Computed values

compound  symmetry  case  functional  remark  result
V15Ru  No. 221  neutral B_i center, in the ruthenium-rich limit, using a cell of 32 atoms  DFT-HSE06  doubtful: it includes the strain energy of another functional's geometry  energy of formation -0.22 eV
RuCu4Ni4  I4/mmm  -  DFT-HSE06  -  magnetization M 0.59 Bohr magnetons per atom
MgAg2TiSe4  No. 82  -  DFT-r2SCAN  -  second-order elastic constant C13 46.42 GPa; second-order elastic constant C33 59.47 GPa; second-order elastic constant C44 13.04 GPa; VRH Poisson's ratio 0.402; polycrystalline longitudinal sound velocity 3.708 km s⁻¹; isotropic aggregate VS 1.503 km s⁻¹
Ir2AuZn4  No. 65  Al_Zn center (11-fold site), 1-in-16 replacement  DFT-HSE06  -  ΔE_sub -1.15 eV
Ga2Al2N3As  No. 1  Si_As center (next to 1 Al and 3 Ga), 1-in-4 replacement  DFT-r2SCAN  -  ΔE_sub 0.94 eV
LaAl4  No. 71  Hf_La center, 1-in-5 replacement  DFT-PBEsol  -  density of states within about 0.4 eV of the Fermi energy 0.510 states/eV per atom
Ba2Bi(1 0 0)  No. 139  film 7.8 angstroms in thickness  DFT-PBEsol  -  density of states within about 0.2 eV of the Fermi energy 0.863 states/eV per atom
BaSr3Zn3F14  No. 157  -  DFT-r2SCAN  -  enthalpy of mixing ΔH_mix from the P-62m end members Sr4Zn3F14 and Ba4Zn3F14 13.93 meV per atom
Ni4Al(0 0 1)  No. 87  film 3.5 angstroms in thickness  DFT-r2SCAN  -  vacuum work function 4.82 eV
Mn2Ge  I4/mmm  -  v2-sregTM  -  magnetization M 1.32 Bohr magnetons per atom
Co7Pd2Ni  No. 156  Cu_Co center (site 4 of 7), 14.3% Cu doping  DFT-HSE06  -  density of states within about 0.4 eV of the Fermi energy 0.372 states/eV per atom; electron spin polarization in an energy window around EF -39.00 %; total spin magnetic moment of the cell 12.94 μB; largest atomic spin magnetic moment 2.172 μB
rock-salt MgSe  Fm-3m  -  DFT-PBEsol  -  volume per atom 20.2 Å3/atom
Fe5Co3  Im-3m  -  PET-OMat-S (machine-learned potential)  -  enthalpy of formation -0.06 eV atom⁻¹
Ga2MnWO8  Cmmm  neutral H interstitial, 24-atom cell  DFT (LDA)  -  total spin magnetic moment of the cell 5.005 μB; largest atomic spin magnetic moment 2.577 μB
Ti3PtSi4  Pm  neutral Si vacancy (site 3 of 4), 32-atom cell  DFT-HSE06  -  density of states within about 0.4 eV of the Fermi energy 0.377 states/eV per atom
PbCd3Se2Te2  No. 38  -  MS-PBEl  -  computed bandgap 1.10 eV